Computed values

## monoclinic HfO2(001) on amorphous SiO2, Si atom (bonded to 1 H at 1.55 Å and 3 O at 1.60 to 1.63 Å; bonded to the added H; 0.8 Å into the amorphous SiO2 from the interface) at an O vacancy with added 2 H (charge +2; 0.1 Å into the monoclinic HfO2 from the interface) in a stack
HSE06 hybrid DFT results
remark: one small model of the interface
net charge on Si from ground-state IAO population analysis: 1.64 e

## gas-phase reaction ZrCl3(NHiPr) → ZrCl3(NH2) + propene
transition-state theory on r2SCAN-D4//PBE0-D3(BJ) results
remark: not checked against measurements
log10[k∞(200 °C)/s⁻¹]: -15.3
log10[k∞(300 °C)/s⁻¹]: -10.1
log10[k∞(400 °C)/s⁻¹]: -6.5

## transition structure of the gas-phase HfCl₄ + Si(OH)(CH₃)(OSiH₃)₂ → Hf(OSi(CH₃)(OSiH₃)₂)Cl₃ + HCl reaction, singlet path; second reactant: a molecular model of a silanol beside a methyl; surface modeled: a low-k organosilicate
ωB97X-D3(BJ) results
remark: another of the model's groups binds in the highest saddle, which may lie too low
breaking Hf–Cl bond length: 2.77 Å
Mayer bond order of the scissile hafnium–chlorine bond: 0.40
breaking H–O bond length: 1.45 Å
Mayer bond order of the scissile hydrogen–oxygen bond: 0.20
Hf-O distance (forming bond): 2.10 Å
MBO(Hf···O) for the bond being formed: 0.68

## Fd-3m diamond containing 2.8×10²¹ cm⁻³ of substitutional B (1.56% of all C sites), non-SOC calculation, ordered array of neutral impurities, host at its undoped r2SCAN lattice constants
TASK on r2SCAN geometries results
remark: the same calculation in HSE06 missed its lab check
hole conductivity effective mass: 0.474 m_e
ħω_p: 2.84 eV

## ZrO₂:Sr (Pca2₁, 6.25% cation-site substitution, 3.12% of O sites vacant for charge balance), (001) thin film under +2% epitaxial strain, equal biaxial, one Zr₃₀Sr₂O₆₂ SQS supercell, single-domain, Cartesian 1 along the longest lattice vector of the polar cell, 3 along +P with fluorite as the zero of polarization
DFT-LDA results
remark: not checked against measurements
piezoelectric stress constant e33: -2.14 C m⁻²
piezoelectric stress constant e31: -1.73 C m⁻²
piezoelectric stress constant e32: -2.04 C m⁻²
piezoelectric stress constant e15: -0.42 C m⁻²
piezoelectric stress constant e24: 0.49 C m⁻²

## IGZO [P2/m, No. 10], (Mg_Zn + Si_Ga) complex, Ga and Zn ordered in rows, charge +1, C1 symmetry, local vibrational mode: the 2nd highest of 4
r2SCAN meta-GGA results
mode kinetic energy fraction on the defect Si: 0.44
KE(O)/KE(mode) for O at 1.66 Å from defect Si (higher ratio of 2 such atoms): 0.26
mode kinetic energy fraction on O at 1.66 Å from the defect Si atom (lower value of 2 such neighbors): 0.24

## reaction Rh(acac)(cod)(g) + 11 O2(g) → Rh(s) + 11 CO2(g) + 2 CO(g) + 19/2 H2(g), acac: acetylacetonate, cod: 1,5-cyclooctadiene
r2SCAN+rVV10//rev-vdW-DF2 results
remark: this method missed its lab check, putting depositions too far uphill
ΔE_elec of reaction: -38.09 eV
ΔG_rxn (200 °C, each gas at 1 bar): -46.09 eV
ΔG_rxn (300 °C, each gas at 1 bar): -47.41 eV
ΔG_rxn (400 °C, each gas at 1 bar): -48.76 eV

## MgF2(110), reaction Mg* + 2 F* + HBr(g) → Mg vacancy + MgFBr(g) + HF(g) at a top Mg atom (originally bonded to 5 F), 1.58 nm² cell
RPBE//r2SCAN+rVV10 results
remark: r2SCAN+rVV10 missed its lab check on which materials etch
overall reaction energy, normalized per atom removed: 4.10 eV

## isolated neutral Na–Mn atom pair, lowest-energy state found, classical scattering from the repulsive branch, as a function of c.m. collision energy
scalar-relativistic ωB97M-V results
remark: not checked against measurements
σMT(E = 100 eV): 2.81 Å²
σMT(E = 300 eV): 1.52 Å²
σMT(E = 1000 eV): 0.698 Å²
σMT(E = 3000 eV): 0.319 Å²

## gas-phase dissociative ionization e⁻ + Sc(MeCp)2 → Sc(MeCp)⁺ + MeCp + 2 e⁻
ωB97M-V//ωB97X-D3(BJ) results
remark: not checked against measurements
Eth (thermochemical, 0 K): 9.75 eV

## ruthenium [P6₃/mmc, No. 194], atomic nitrogen adsorbed on the (0001) surface, unreconstructed vicinal (011̄9) surface with alternating A and B steps, mean terrace width 10.5 Å, N at the close-packed B step (triangular microfacet), bound to 1 step-edge Ru, one N per 8.1 Å of step length
GGA-PBEsol results
Δz above the unrelaxed step-edge atoms: 1.49 Å
lateral offset from the unrelaxed step edge toward the lower terrace: 0.84 Å
shortest N-Ru interatomic distance: 1.64 Å

## OH-terminated amorphous SiO₂ (4.1 OH nm⁻²), etch step (*O)SiF3 + HCOOH(g) → *OH + SiF3(OCHO)(g) (HCOOH breaking the last Si-O back bond; once the site has reacted with 2 HF), initial d(Si-F) = 1.56, 1.57, 1.57 Å and d(Si-O) = 1.60 Å at the reacting Si, 1.60 Å bond broken, cell area 1.45 nm²
r2SCAN+rVV10 results
remark: one patch of a glass that a learned potential made; one site of one small amorphous model; the saddle covers only a later part of the step; the surface is metastable, as it has a lower form
change in outward dipole moment per cell from the initial surface to the transition state: -0.10 e Å

## H-terminated Si(001)-(2×1), neutral Sn atom on Si's site, 2.36 nm² supercell
r2SCAN+rVV10 results
remark: this method missed its lab check
segregation energy from the ninth atomic layer to the top atomic layer (negative if favourable): -0.13 eV
segregation energy from the ninth atomic layer to the second atomic layer (negative if favourable): -0.18 eV
segregation energy from the ninth atomic layer to the third atomic layer (between the dimer rows) (negative if favourable): -0.28 eV
segregation energy from the ninth atomic layer to the third atomic layer (under a dimer row) (negative if favourable): 0.09 eV
segregation energy from the ninth atomic layer to the fourth atomic layer (between the dimer rows) (negative if favourable): -0.21 eV
segregation energy from the ninth atomic layer to the fourth atomic layer (under a dimer row) (negative if favourable): 0.17 eV

## Na on Ti's site in amorphous Ti42C17N41, mean over sites
RPBE on r2SCAN geometries results
remark: not checked against measurements; a learned potential made the glass
formation energy of the substitutional atom, bulk Na and Ti references: 3.56 eV

## an extra Ru atom in amorphous silicon oxycarbide with 9% C and no H, charge 0, mean over cells' lowest sites
r2SCAN+rVV10 on r2SCAN geometries results
remark: not checked against measurements; the glass is a bond-switching model
insertion energy relative to bulk Ru: 3.35 eV
solution energy with a gas-phase Ru atom as reference: -3.32 eV

## amorphous MgAl2O4, reaction Al-O + H2O → Al-OH + H-O of one molecule with one Al-O bond, at one 1.83 Å bond picked for a low transition state, with the attacked Al bonded to 4 O, and the leaving O to 3 Al at angles of 112° and 131° to the bond
r2SCAN+rVV10 results
remark: this method missed its lab check on reaction energies; a learned potential made the glass; other bonds change too; the search is unsure in glasses with a metal; includes a lasting rearrangement of the glass
energy of reaction from the separated gas molecule and glass, negative when energetically favored: -0.57 eV